Computed values

With ωB97M-V//PBE0-D3(BJ), we obtain for gaseous Rh(acac)3 (acac: acetylacetonate) a spin multiplicity of the ground state of 1.
With rev-vdW-DF2//r2SCAN+rVV10, we obtain for Si0.5Ge0.5(100), with OH on each dimer's Si and H on its Ge, on alternate sides of the row, after replacing 3.3 OH per nm² by F (1.23 nm² cell) (remark: one random arrangement of the alloy; r2SCAN+rVV10 missed its lab check on level shifts) a vacuum potential energy step change from the unmodified surface, relative to the deep-slab potential of 0.99 eV.
With HSE06 hybrid DFT, we obtain for wurtzite AlN with 25% Y on the cation sublattice (zero stress, one Al36Y12N48 special quasirandom structure (SQS)) a √(C33^D/ρ) of 8.65 km s⁻¹.
Calculations on the alpha-PbO2-type polymorph of TiO2 with 1 nitrogen and 1 fluorine co-substituted for oxygen in every 8 formula units (fully optimized lattice, most stable atomic arrangement found) with DFT-LDA (remark: the same calculation in r2SCAN+rVV10 missed its lab check; these methods wrongly put other TiO2 phases below rutile; the α-PbO2-type cell's phonons weren't tested) yield a total energy referenced to the rutile polymorph of -18.0 meV per formula unit.
With PBEsol ΔSCF on r2SCAN+rVV10 geometries, we obtain for a surface O atom (bonded to H and 2 Al, and to Hf of the adsorbate; donating 2 H bonds to O; level with the adsorbate-free surface's top heavy atom; O-Al 1.86 to 2.09 Å, O-adsorbate Hf 2.25 Å) beside the adsorbed product of the step O-H* + HfI4 → O-HfI3* + HI on surface-hydroxylated (0001) α-Al2O3 (areal density of bridging OH = 15.3 nm⁻²) (adsorption density 0.73 nm⁻²) (remark: its lab check passed, but had no case like this; the product may have lower forms) an O 1s binding energy (referenced to the vacuum level of the adsorbate-free surface, calibrated to one measured line) of 535.91 eV and a ΔBE(O 1s) vs. the substrate peak of 1.57 eV.
Calculations on polar o-ZrO2 with 6.25% of the cations replaced by Ti (Zr30Ti2O64 SQS (one configuration), (111) film strained biaxially by +3%, collective polarization reversal, anions crossing the cation planes, Pbcm-mediated) with HSE06 on r2SCAN+rVV10 geometries (remark: not checked against measurements; the polar phase is strongly distorted) yield a ferroelectric switching barrier of 207.2 meV per formula unit.
With HSE06 on r2SCAN geometries, we obtain for an O atom (neighbours Ga at 1.83 Å (which has 4 O), Ga at 1.85 Å (4 O), In at 2.18 Å (5 O), In at 2.40 Å (6 O); 2.96 Å from the defect) at interstitial H (charge -1; as H on metal; nearest metals Ga at 1.6 Å, In at 2.9 Å, Zn at 2.9 Å, In at 3.1 Å and Zn at 3.1 Å) in InGaZnO4 in a low-density amorphous state at 4.75 g/cm³ (remark: such values missed their lab check; a learned potential made the glass; the structure isn't a minimum in HSE06; usually not the lowest form at this charge; includes a lasting rearrangement of the glass; the sign means little, as η is near 1) a ¹⁷O NMR quadrupolar coupling parameter C_Q of 2.60 MHz and an asymmetry parameter of the nuclear quadrupole interaction of 0.91.
With harmonic transition-state theory on r2SCAN+rVV10//rev-vdW-DF2, we obtain for the reaction ring-C5* → CCCCC* on Mo(110) (ring-C5: a ring of bare carbon atoms) (remark: the same calculation in rev-vdW-DF2 missed its lab check on barriers) a log10 of the forward rate coefficient in s⁻¹ at 200 °C of 9.5, a log10 of the forward rate coefficient in s⁻¹ at 300 °C of 10.2, a log10 of the forward rate coefficient in s⁻¹ at 400 °C of 10.6 and a log10(k_−1/s⁻¹), reverse step, T = 300 °C of -2.9.
Calculations on a shorted capacitor of tetragonal (P4mm) PbTiO3 (001) between RuO2-ended SrRuO3(001) electrodes (17 cation planes thick, ending in PbO, cubic perovskite SrRuO3 strained to fit the film, abrupt single-domain model, with Ba in place of all the outermost cations at its top interface, polarized toward the top interface, planes counted from the interface that the polarization points away from) with r2SCAN+rVV10 (remark: not checked against measurements) yield a DOS(EF) of cation plane 7 of 1.1e-06 per eV per cation, a DOS(EF) of cation plane 8 of 1.3e-06 per eV per cation, a DOS(EF) of cation plane 9 of 1.9e-06 per eV per cation, a DOS(EF) of cation plane 10 of 7.3e-06 per eV per cation, a DOS(EF) of cation plane 11 of 1.5e-05 per eV per cation and a DOS(EF) of cation plane 12 of 0.00020 per eV per cation.
With DFT (PBEsol), we obtain for an ordered alloy with magnesium at a site fraction x = 1/8 on the gallium sublattice of gallium monoarsenide (space group F-43m) (cell formula Ga7MgAs8, SG F-43m, charge 0, shear plane (111), shear direction [11-2], other σij = 0) a shear component of the Cauchy stress at an imposed shear strain of 1.4% of 0.30 GPa, a shear component of the Cauchy stress at an imposed shear strain of 3.5% of 0.75 GPa, a shear component of the Cauchy stress at an imposed shear strain of 7% of 1.47 GPa, a shear component of the Cauchy stress at an imposed shear strain of 10.5% of 2.14 GPa, a shear component of the Cauchy stress at an imposed shear strain of 14% of 2.73 GPa and a shear component of the Cauchy stress at an imposed shear strain of 17.5% of 3.20 GPa.
With B2GP-PLYP-D3(BJ)//ωB97X-D3(BJ), we obtain for the gas-phase dissociation ClF3 → ClF2 + F (remark: not checked against measurements) an energy required to break the bond at T = 0 K of 1.86 eV.
With r2SCAN meta-GGA, we obtain for the 19 O atoms (those within 4 Å of the defect) at an O vacancy holding one H (charge -1; as H on metal; the missing O was bonded to 4 Zn; nearest metals Zn at 1.3 Å, Zn at 1.7 Å, Zn at 1.7 Å, Zn at 2.8 Å and In at 3.3 Å) in amorphous In-Zn oxide (In:Zn = 1:3) (remark: not checked against measurements; a learned potential made the glass; it may ionize in a larger cell; metals trap two of the electrons, and in HSE06 such forms are almost never as stable as charge +1; includes a lasting rearrangement of the glass; without the cell's charged background, about 0.2 eV higher per unit of positive charge) a mean O 1s ΔBE (initial state, same atoms, defective minus defect-free) of -0.07 eV.